Calculated properties

## Sc5SbSe5 (space group C2/m)
r2SCAN+SOC results
DOS within ~0.4 eV of EF: 0.378 states/eV per atom

## Zr2BN (space group Cmcm)
GGA-PBEsol results
DOS within ~0.2 eV of EF: 0.283 states/eV per atom

## ScSe2, (001) film, about 10 Å thick, with Te for the outermost Se
r²SCAN results
VBM depth below vacuum: 4.44 eV

## L12 InAg3, substitutional Li impurity at the In site (LiIn), on 1 of 8 sublattice sites
vdW-DF3-opt2 results
DOS within ~0.4 eV of EF: 0.291 states/eV per atom